DFT results

r2SCAN predicts that the (100) face of cubic AlNi2O4 (Fd-3m, cubic) has a vacuum work function of 5.59 eV. PBEsol predicts that the (201) face of monoclinic C3Cr2U2 (C2/m, monoclinic) (spin-paired calculation) has a vacuum work function of 3.77 eV. r2SCAN gives the (010) face of orthorhombic Ge4Pt (Ccce, orthorhombic) a vacuum work function of 4.73 eV. r2SCAN gives the (110) surface of Ba4Cu3Si20 (Pm-3n) a vacuum work function of 3.78 eV.